Simulation summary

formula, symmetry, method, result
La2O3, No. 167, r2SCAN, mean vibrational wavenumber of the La sublattice 136 cm^-1; mean vibrational wavenumber of the O sublattice 317 cm^-1
Nd2MgSnO6, No. 14, r2SCAN, minimum Sn–O interatomic distance 2.06 Å; minimum Mg–O interatomic distance 2.08 Å; minimum Nd–O interatomic distance 2.35 Å